Computed values

| formula | space group | case | method | remark | result |
|---|---|---|---|---|---|
| KSrHgSb | F-43m | - | DD-PBE0 | - | calculated bandgap 1.2 eV |
| PbSi7C8 | F-43m, cubic | - | GFN1-xTB (tight binding) | - | stiffness matrix element C44 155.7 GPa; Hill-averaged Poisson ratio 0.238; polycrystalline P-wave velocity 8.991 km s⁻¹; shear sound speed (polycrystalline) 5.271 km s⁻¹; Debye temperature from elastic wave velocities 762.9 K |
| Hf2NbC3 | P-3m1 | -0.8% uniaxial strain along [0001] | MS-B86bl | - | DOS within ~0.2 eV of EF 0.252 states/eV per atom; strain energy per atom 1.103 meV per atom; uniaxial stress (tension positive) -3.711 GPa |
| Ba4Cl3FAt4 | I-42m, tetragonal | - | DD-RSH-CAM | - | calculated minimum direct band gap 5.100 eV |
| Ca2YAuO6 | Fm-3m | - | MACE-MPA-0 (machine-learned potential) | without LO-TO splitting | ω_max(Γ) 764 1/cm |
| CaSn2 | P-3m1 | +4.5% uniaxial strain along [11-20] | optPBE-vdW | - | strain energy per atom 5.730 meV per atom; uniaxial stress (tension positive) 1.165 GPa |
| Ta4Mo | C2/m, monoclinic | - | r²SCAN | - | electron-phonon resistivity at 300 K 19 micro-ohm cm |
| Ga3AlAsSb3 | Pmm2 | - | rSCAN | doubtful: it includes the strain energy of another functional's geometry | enthalpy of formation -0.3 eV per atom |